PET-OMat-S (machine-learned potential) gives rhombohedral germanium(II) telluride (remark: doubtful: it includes the strain energy of another functional's geometry) a total energy with respect to the NaCl-type structure of -21.71 meV/atom.